- (001) monoclinic TiC₂O₆ surface in P2₁/c, terminated by a half layer of O over C, from the bulk band edges: HSE06 E_vac − E_VBM 8.76 eV
- pseudocubic Si3P4 in P-43m, (110) surface, ending in SiP2 over P, from the bulk band edges: HSE06 E_vac − E_VBM 5.99 eV